| Formula | Case | Theory | Remark | Result |
|---|---|---|---|---|
| a-Ge24As20Te56 | - | r2SCAN+rVV10 | a learned potential made the glass | phonon heat capacity C_v(500 K) in the harmonic approximation 0.237 J g⁻¹ K⁻¹; phonon heat capacity C_v(600 K) in the harmonic approximation 0.238 J g⁻¹ K⁻¹ |
| amorphous 72.6SiO2·27.4Al2O3 | - | r2SCAN+rVV10 | a learned potential made the glass; this method failed its lab check; its conductivities tend to be low | Allen–Feldman (AF) thermal conductivity at T = 300 K 0.985 W/m-K; heat diffusivity at 300 K 0.521 mm²/s |
| amorphous HfAl2O5 | Nb on Hf's site | hybrid DFT (HSE06) | this method missed its lab check; a learned potential made the glass; often inside a band | std. dev. over sites, vertical level vs. VBM, 0 → -1 0.29 eV |
| amorphous Zn75In16Al9 oxide | - | DFT (r2SCAN) | a learned potential made the glass | ε(0) 13.020 |